PBE gives Ba2NiVO6 (P4/mmm) a D_calc of 6.230 g/cm³, a ⟨dNN⟩ of 2.095 Å, a cell parameter a of 3.929 Å, a c lattice constant of 8.292 Å and an average Ni-site bond length (4 nearest neighbors) of 1.965 Å.

PBE predicts that a free-standing 2D crystal of GeSnSe4 (under an in-plane biaxial strain of +1.6%) has an E_vac − E_CBM of 5.63 eV.

rev-vdW-DF2 gives GeSiC2 (P-6m2) a mean atomic volume of 15.1 Å³ per atom.

r2SCAN gives SnSe (F-43m) an energy difference ΔE vs. the rock salt (B1) structure of 295.1 meV per atom.

MACE-MPA-0 (machine-learned potential) predicts that HgFeAl4Se8 (F-43m) has a VRH shear modulus G of 22.11 GPa, a VRH-averaged elastic modulus E of 59.52 GPa, a C11 of 78.59 GPa, a C12 of 57.17 GPa, a C44 of 35.77 GPa and a VRH Poisson's ratio of 0.346.

CHGNet 0.3.0 (machine-learned potential) predicts that cubic MoC (Fm-3m) has a mean atomic volume of 10.5 Å³ per atom.

PBEsol predicts that V2Co3Cu3 (C2/m) (-3% uniaxial strain along [001]) has a cell parameter a of 8.039 Å, a cell parameter along the b axis of 3.502 Å, a c lattice constant of 6.921 Å, a D_calc of 8.901 g/cm³, a ⟨dNN⟩ of 2.429 Å and a shortest Co–neighbor distance in the first coordination shell of 2.415 Å.

PBE+D3 gives MgZnSe2 (Cm) a mean atomic volume of 24.7 Å³ per atom.

LDA gives InGa3Sb2N6 (P3m1) (remark: doubtful: it includes the strain energy of another functional's geometry) a heat of formation of -0.11 eV/atom.

In the lab, NaNbO3 (perovskite, Pbcm) shows a static permittivity of 350. PBE predicts that NaNbO3 (R3m) has a total (electronic + ionic) dielectric constant of 53.6.

MACE-MPA-0 (machine-learned potential) predicts that Sn2SO3 (R-3m) has a bulk modulus K of 64 GPa.

PET-MAD-S 1.6 (machine-learned potential) predicts that NbMoN2 (R-3m) (remark: doubtful: it relaxed to a cell whose proportions differ from the given one's by over 8%) has a wavenumber of the lowest-lying optical phonon at the Brillouin zone centre (negative if imaginary) of -291.5 cm-1.